{"formula": "Sr2Ca2SnGe", "sg": "Pmn21", "xc": "revTPSS", "remark": "doubtful: it includes the strain energy of another functional's geometry", "E_mix (ref. SrCaSn and SrCaGe, both Pnma) [meV/atom]": 8.740}